First-principles data

Calculations on CoTaNbSe₆ (Cm) with rev-vdW-DF2 yield an average DOS within approximately ±0.4 eV of the Fermi level of 0.676 states/eV per atom.

Calculations on the point defect Sn(As) in Cd₃AsI₃ (Pm) (substitution level 1/4) with mTASK yield a calculated largest spacing between adjacent energy levels near the Fermi level of 1.004 eV.

With r2SCAN0, we obtain for the point defect V(Te)× (site 2 of 3) in ordered W₀.₅Mo₀.₅S₁.₂₅Te₀.₇₅ (Pm) (24-site supercell) a calculated largest spacing between adjacent energy levels near the Fermi level of 1.206 eV and a calculated E_LUMO − E_HOMO of 1.206 eV.

With DFT-LDA, we obtain for Mg₈Bi(100) surface (I4/mmm) (t_film = 9.7 Å) an average DOS within approximately ±0.2 eV of the Fermi level of 0.449 states/eV per atom.

Calculations on the point defect W(V) in K₃VO₈ (I4̄2m) (substitution level 1/4) with N12 yield a net spin magnetization integrated over the cell of 1 μ_B and a largest atomic spin magnetic moment of 0.442 μ_B.

Calculations on the point defect N(O) in CaCo₃V₄O₁₂ (Im3̄) (substitution level 1/24) with r2SCAN meta-GGA yield an average DOS within approximately ±0.4 eV of the Fermi level of 0.312 states/eV per atom, a spin polarisation in the vicinity of the Fermi level of 89.22 % and a net spin magnetization integrated over the cell of 25 μ_B.

With DFT (PBEsol), we obtain for P substituting for Ge (site 3 of 10) in Sn2Ge5 (Cm) (1 in 30) an average DOS within approximately ±0.4 eV of the Fermi level of 0.146 states/eV per atom.

With r2SCAN+SOC, we obtain for Zr₂Ta₂AlC₃ (P3m1) an average DOS within approximately ±0.4 eV of the Fermi level of 0.309 states/eV per atom.

Calculations on the (100) surface of ZrTi4 (I4/m) (13.1 Å film) with HSE06 hybrid DFT (remark: doubtful: it includes the strain energy of another functional's geometry) yield an E_surf of 1.8 J/m2.

With SCAN+rVV10, we obtain for the point defect Cl(O) (2-fold site) in glaserite-type Rb₁.₅Na₀.₅RuO₄ (substitution level 1/24) a net spin magnetization integrated over the cell of 13 μ_B and a largest atomic spin magnetic moment of 1.753 μ_B.

Calculations on the point defect Ge(C) in Si₂CN₄ (Aea2) (substitution level 1/4) with HSE06 hybrid DFT yield a unit-cell parameter a of 5.483 Å, a cell length b of 13.88 Å, a unit cell dimension c of 4.861 Å, an average bond length at the dopant site (2 nearest neighbors) of 1.640 Å and a change in average atomic volume of -1.741 %.

Calculations on Lu₂Si₂O₇(010) surface (P2₁/c) (t_film = 10.6 Å) with HISS yield an electron affinity (EA) of 1.9 eV.